Simulation summary

compound	space group	system	theory	volume difference from the pure host crystal per carbon atom [Å³]
AlN	P6_3mc, no. 186	ordered substitutional alloy with C occupying 1/8 of the N sites, wurtzite structure, neutral Al8N7C cell of symmetry Cm	DFT-r2SCAN	3.8